{"formula": "ScGaO₃", "sg": "P6₃/mmc", "case": "neutral Sc_Ga, calculated in a cell of 30 atoms", "xc": "hybrid DFT (HSE06)", "theoretical largest energy gap near the Fermi level [eV]": 4.069, "theoretical energy separation between the highest filled and lowest empty states [eV]": 4.069}
{"formula": "Pb₃S₂Br₂(001) slab", "sg": "C2/m", "case": "slab thickness = 7.6 Å", "xc": "sX-LDA", "electron affinity [eV]": 4.0}